DFT results

| crystal | space group | theory | remark | formation energy [eV atom⁻¹] | measured |
|---|---|---|---|---|---|
| rhombohedral NbSi$_{4}$CGe$_{4}$ | R3m | MS2 | doubtful: it includes the strain energy of another functional's geometry | 0.4 | - |
| orthorhombic GeSc$_{2}$Se$_{2}$Te$_{2}$ | Imm2 | RPBE | doubtful: it includes the strain energy of another functional's geometry | -0.9 | - |
| tetragonal Au$_{2}$MgGeS$_{4}$ | I$\bar{4}$2m | MACE-MPA-0 (machine-learned potential) | - | -0.4 | - |
| monoclinic In$_{2}$Ga$_{2}$PAs$_{3}$ | Cm | PBEsol | - | -0.2 | - |
| zeta′-Au$_{5}$Sn | - | LDA | - | -0.1 | formation enthalpy = -34.8 kJ/mol, or -0.0601 eV/atom (ζ′, hcp) |
| Sc2In3AlN6 | Pm | PBEsol | - | -0.8 | - |
| monoclinic Ag$_{3}$PbP$_{7}$ | P2$_{1}$/m | r2SCAN | - | -0.1 | - |
| trigonal InAu$_{2}$Sb$_{3}$ | P3m1 | PBE | - | 0.1 | - |
| RuPtCu2Al8 | C222 | r2SCAN | - | -0.4 | - |
| tetragonal HfZrAs$_{3}$Se | P4mm | PET-OMat-S (machine-learned potential) | - | -0.9 | - |
| hexagonal barium titanium oxide (BaTiO$_{3}$) | P6$_{3}$/mmc | PBEsol | - | -3.1 | BaTiO3 (P4mm): formation enthalpy = -1653 kJ/mol, or -3.4266 eV/atom (298 K) |
| Ba2BiNbO6 | Pmm2 | revPBE | doubtful: it includes the strain energy of another functional's geometry | -2.2 | - |
| rhombohedral manganese(II) selenide (MnSe) | R$\bar{3}$m | r2SCAN | doubtful: it includes the strain energy of another functional's geometry | -0.9 | MnSe (α, Fm-3m): formation enthalpy = -177.9 kJ/mol (298.15 K, evaluated from high-temperature and solubility data) |
| CuSn2ZnO4 | I4mm | PBE+D3 | - | -0.9 | - |
| tetragonal Cu$_{2}$CdGeTe$_{4}$ | I$\bar{4}$ | PBE | - | -0.2 | - |
| rhombohedral InGa$_{2}$AlAs$_{4}$ | R3m | r2SCAN | doubtful: it includes the strain energy of another functional's geometry | -0.5 | - |
| Sn6C5Ge | P31m | LDA | - | 0.8 | - |
| tetragonal indium(II) sulfide (InS) | I4/mcm | PBEsol | - | -0.4 | InS (Pnnm): formation enthalpy = -140.6 kJ/mol (298 K) |
| rhombohedral SiGe | R$\bar{3}$m | r2SCAN | - | 0.0 | - |
| Ga4AsSb3 | Fmm2 | vdW-DF | doubtful: it includes the strain energy of another functional's geometry | -0.2 | - |
| tetragonal CoRuCu | I4mm | PBE | - | 0.2 | - |
| rhombohedral PbGe$_{4}$STe$_{4}$ | R3m | PBE | doubtful: it includes the strain energy of another functional's geometry | -0.2 | - |
| Cd3Mg3SSe5 | P3m1 | PBEsol | - | -0.9 | - |
| Ca3LaGe8 | P-4m2 | r2SCAN | - | -0.5 | - |